Computed values

isolated Ti adatom at a close-packed step edge of Mo(110) | transition-state theory on PBEsol with r²SCAN+rVV10's prefactor (remark: the same calculation in r2SCAN+rVV10 missed its lab check on barriers) | intralayer hop rate per path on the terrace, 25 °C: 1e+07 s⁻¹ | intralayer hop rate per path on the terrace, 100 °C: 1.3e+08 s⁻¹ | intralayer hop rate per path on the terrace, 250 °C: 2.4e+09 s⁻¹ | intralayer hop rate per path on the terrace, 400 °C: 1.2e+10 s⁻¹
single Cu adatom at a B-type step on Cu(111) with Ge in every other edge site | transition-state theory on PBEsol with r²SCAN+rVV10's prefactor (remark: the same calculation in r2SCAN+rVV10 missed its lab check on barriers; the added element's arrangement is assumed) | intralayer hop rate per path on the terrace, 25 °C: 4.4e+10 s⁻¹ | intralayer hop rate per path on the terrace, 100 °C: 9.6e+10 s⁻¹